Simulation summary

[r2SCAN+rVV10] pristine amorphous HfO2, reaction [C2H6N]* + Ru(EtCp)2 → EtCp* + [C2H6N]Ru(EtCp) (Ru(EtCp)2 = bis(ethylcyclopentadienyl)ruthenium) at a full inhibitor layer of (dimethylamino)trimethylsilane (bound by SiMe3(NMe2) → SiC3H9* + C2H6N*; 0.8 per nm²), in-plane cell area 1.19 nm² (remark: not checked against measurements; an unconfirmed saddle; one patch of a glass that a learned potential made): transition-state energy relative to the separated reactants = 2.62 eV, reaction barrier from the adsorbed state = 3.75 eV
[rev-vdW-DF2//r2SCAN+rVV10] TiN(100) (clean surface), reaction Si2Cl6 → Si(SiCl3)Cl2* + Cl* at a full inhibitor layer of aniline (bound by aniline → C6H6N* + ½ H2; 4.5 per nm²), in-plane cell area 1.78 nm² (remark: not checked against measurements; the top may be a constrained point on the way into the layer): transition-state energy relative to the separated reactants = 1.73 eV, ΔE‡ shift of the TS level by the inhibitor (inhibited − uninhibited, best site on each) = 4.33 eV
[optB88-vdW//r2SCAN+rVV10] bare W(110), dicarbonyl(methylcyclopentadienyl)(nitrosyl)molybdenum adsorbed on a full inhibitor layer of butanethiol (bound by BuSH → C4H9S* + ½ H2; 6.1 per nm²), less one molecule per cell,, 1.48 nm² cell (remark: not checked against measurements; it binds more strongly between the inhibitors; the reference layer relaxed to a lower form): molecular adsorption energy (negative if bound) = -0.84 eV
[r2SCAN+rVV10] amorphous Al2O3 with 7.2 OH per nm², carrying the product of O-H* + Mo(PhEt)2 → O-Mo(PhEt)(PhEt·H)*, reaction Mo(PhEt)(PhEt·H)* + H2 → Mo(PhEt·H)(H2)* + PhEt, 2.22 nm² cell (remark: one patch of a glass that a learned potential made; the slab has a lower form): d_Mo-H (new bond, product state) = 1.80 angstrom
[transition-state theory on rev-vdW-DF2//r2SCAN+rVV10] Ge(100)-2×1:H, with a single H on every dimer atom, reaction Ge-H* + RuO4 → Ge-(RuO4·H)*, 1.28 nm² supercell, gas pressure 10 Pa (remark: this method missed its lab check on sticking probabilities; a lower path may exist; the path was followed in a higher electronic state): decadic logarithm of the reverse reaction rate constant, k in s⁻¹, at 250 °C = -3.8, log10 of the fraction of impinging molecules that react at 250 °C = -0.2
[transition-state theory on optB88-vdW//r2SCAN+rVV10] bare Ru(0001) surface, reaction HfCp2Me2 → C12H15Hf* + H* (by C-H scission; HfCp2Me2 = bis(cyclopentadienyl)dimethylhafnium) at a full inhibitor layer of butanal (bound by butanal → C4H7O* + ½ H2; 3.8 per nm²), less one molecule per cell,, 1.57 nm² supercell, gas pressure 10 Pa (remark: not checked against measurements; an unconfirmed saddle; with estimated vibrations): Arrhenius activation energy Ea with the adsorbed state as initial state, T = 250 °C = 0.20 eV, log10 of the first-order rate constant for reaction of the adsorbed species, in s⁻¹, at 250 °C = 8.6, decadic logarithm of the reverse reaction rate constant, k in s⁻¹, at 250 °C = 7.5, log10 of the fraction of impinging molecules that react at 250 °C = -0.3
[optB88-vdW//r2SCAN+rVV10] bare Mo(110) surface, reaction HfCp2Me2 → HfC6H8* + C5H5* + CH3* (in which further bonds part too; HfCp2Me2 = bis(cyclopentadienyl)dimethylhafnium), in-plane cell area 1.12 nm² (remark: r2SCAN+rVV10 missed its lab check on barriers; a higher saddle may lie on the way; other bonds change too; the saddle covers only part of the step): transition-state energy relative to the separated reactants = -1.47 eV, maximum activation energy from any minimum along the reaction path = 0.31 eV
[transition-state theory on optB88-vdW//r2SCAN+rVV10] methylated amorphous SiO2 with 2.8 Si-CH3/nm² and 1.4 OH/nm² (model of SiOCH), reaction O-H* + Ru(EtCp)2 → O-Ru(EtCp)* + EtCpH (Ru(EtCp)2 = bis(ethylcyclopentadienyl)ruthenium) at a full inhibitor layer of (3-aminopropyl)triethoxysilane (bound by APTES + H* → SiC7H18NO2* + C2H6O; 0.7 per nm²), 1.45 nm² supercell, gas pressure 10 Pa (remark: not checked against measurements; one patch of a glass that a learned potential made; the slab may have a lower form; with estimated vibrations): log10(net TOF / s⁻¹) at 150 °C, without competing reactions = -22.1, log10(net TOF / s⁻¹) at 250 °C, without competing reactions = -17.0, log10(net TOF / s⁻¹) at 350 °C, without competing reactions = -13.7
[transition-state theory on rev-vdW-DF2//r2SCAN+rVV10] bare TaN(100), cubic phase, distorted, reaction MoCl5 → MoCl4* + Cl* at a full inhibitor layer of butylphosphonic acid (bound by BuPO3H2 → PC4H10O3* + ½ H2; 5.2 per nm²), less one molecule per cell,, 1.54 nm² supercell, gas pressure 10 Pa (remark: not checked against measurements; each molecule is taken to wait as the bound ion; from a constrained structure, not a true saddle; its electronic state is in doubt; the adsorbed precursor is ionized, so this holds only at about one per cell; the ideal slab's distortion is peculiar to this cell; the reference layer relaxed to a lower form; the top may be a constrained point on the way into the layer; with estimated vibrations): log10 of the forward rate per site in s⁻¹ at 400 °C, ignoring the reverse reaction = 0.0
[optB88-vdW//r2SCAN+rVV10] Si(110) at 1 ML H coverage (one H on every top-layer Si), reaction Si-H* + MoOCl4 → Si-(MoOCl4·H)*, in-plane cell area 1.25 nm² (remark: r2SCAN+rVV10 missed its lab check on barriers; the path was followed in a higher electronic state): transition-state energy relative to the separated reactants = 0.39 eV
[transition-state theory on r2SCAN+rVV10] bare Cu(111) surface, AlCl3 adsorbed on a full inhibitor layer of aniline (bound by aniline → C6H6N* + ½ H2; 5.4 per nm²), less one molecule per cell,, 1.48 nm² supercell, gas pressure 10 Pa (remark: not checked against measurements; it binds more strongly between the inhibitors; rates may be too high at low temperature; with estimated vibrations): log10 of the equilibrium fractional coverage of the molecular (non-dissociated) precursor state at 250 °C, ignoring its reactions = -3.3
[transition-state theory on rev-vdW-DF2//r2SCAN+rVV10] Si0.5Ge0.5(100) with OH on each dimer's Si and H on its Ge, on alternate sides of the row, MoO2Cl2 adsorbed on a full inhibitor layer of (dimethylamino)trimethylsilane (bound by SiMe3(NMe2) + H* → SiC3H9* + C2H7N; 3.3 per nm²), less one molecule per cell,, 1.22 nm² supercell, gas pressure 10 Pa (remark: not checked against measurements; one random arrangement of the alloy; with estimated vibrations): log10 of the equilibrium fractional coverage of the molecular (non-dissociated) precursor state at 400 °C, ignoring its reactions = -8.9
[r2SCAN+rVV10] amorphous WO3 with 4.1 OH per nm² (a model of tungsten's native oxide), carrying the product of Mo(PhEt)2 → Mo(PhEt)* + PhEt, reaction Mo(PhEt)* + H2 → MoH(PhEt)* + H* (with that H on an atom that held the fragment), in-plane cell area 1.46 nm² (remark: not checked against measurements; a higher saddle may lie on the way; a lower path may exist; a spin crossing wasn't calculated; one patch of a glass that a learned potential made; the precursor's own reaction is doubtful): reaction barrier from the adsorbed state = 1.10 eV, transition-state energy relative to the separated reactants = 0.98 eV
[transition-state theory on r2SCAN+rVV10] amorphous Si3N4 with 4.3 NH2 and 4.3 NH per 100 Å² of surface, reaction N-H* + HfCl4 → N-HfCl3* + HCl at a full inhibitor layer of phenol (bound by phenol → C6H5O* + H*; 1.7 per nm²), 1.16 nm² supercell, gas pressure 10 Pa (remark: not checked against measurements; its edge-sharing tetrahedra may be unusually reactive; one patch of a glass that a learned potential made; the slab has a lower form; with estimated vibrations): 250 °C desorption rate constant of the gaseous product, as log10(k/s⁻¹) = 5.9, log10 of the fraction of impinging molecules that react at 250 °C = 0.0
[rev-vdW-DF2//r2SCAN+rVV10] OH-terminated wz-CoO(0001), 5.7 bridge-bonded OH per nm², a model for cobalt's native oxide, reaction O-H* + Ru(EtCp)2 → O-Ru(EtCp)* + EtCpH (Ru(EtCp)2 = bis(ethylcyclopentadienyl)ruthenium) at a full inhibitor layer of butylphosphonic acid (bound by BuPO3H2 → PC4H10O3* + H*; 2.8 per nm²), in-plane cell area 1.40 nm² (remark: not checked against measurements; an unconfirmed saddle; this method nearly closes the oxide's gap): transition-state energy relative to the separated reactants = 3.38 eV, reaction barrier from the adsorbed state = 4.25 eV, ΔE‡ shift of the TS level by the inhibitor (inhibited − uninhibited, best site on each) = 2.34 eV
[transition-state theory on r2SCAN+rVV10] amorphous InGaZnO4 with 6.9 OH/nm², reaction Ru(dmbd)(CO)3 → Ru(dmbd)(CO)2* + CO (Ru(dmbd)(CO)3 = tricarbonyl(2,3-dimethylbutadiene)ruthenium), 1.16 nm² supercell, gas pressure 10 Pa (remark: this method missed its lab check on sticking probabilities; one patch of a glass that a learned potential made; the slab has a lower form): Arrhenius activation energy Ea with the adsorbed state as initial state, T = 250 °C = 1.46 eV, log10 of the frequency factor for reaction of the adsorbed molecule in s⁻¹ at 250 °C = 12.6, log10 of the first-order rate constant for reaction of the adsorbed species, in s⁻¹, at 250 °C = -1.4, decadic logarithm of the reverse reaction rate constant, k in s⁻¹, at 250 °C = 7.4, log10 of the fraction of impinging molecules that react at 250 °C = -11.6
[transition-state theory on rev-vdW-DF2//r2SCAN+rVV10] bare Pt(111) surface, reaction C6H9* + H2 → hexyne + H* at a full inhibitor layer of 3-hexyne (bound by hexyne → C6H9* + ½ H2; 3.0 per nm²), 1.67 nm² supercell, gas pressure 10 Pa (remark: r2SCAN+rVV10 missed its lab check on layers' densities and losses; the loss may only thin the layer): log10(net TOF / s⁻¹) at 150 °C, without competing reactions = -5.9, log10(net TOF / s⁻¹) at 250 °C, without competing reactions = -3.3, log10(net TOF / s⁻¹) at 350 °C, without competing reactions = -2.2, log10(net TOF / s⁻¹) at 450 °C, without competing reactions = -1.4
[transition-state theory on optB88-vdW//r2SCAN+rVV10] Mo native oxide, modeled as a-MoO3 with 4.1 OH/nm², reaction Ru(EtCp)2 → C14H17Ru* + H* (by C-H scission; Ru(EtCp)2 = bis(ethylcyclopentadienyl)ruthenium) at a full inhibitor layer of ethanol (bound by EtOH + OH* → C2H5O* + H2O; 3.4 per nm²), less one molecule per cell,, 1.46 nm² supercell, gas pressure 10 Pa (remark: not checked against measurements; from a constrained structure, not a true saddle; its electronic state is in doubt; one patch of a glass that a learned potential made; with estimated vibrations): decadic logarithm of the reverse reaction rate constant, k in s⁻¹, at 250 °C = 0.5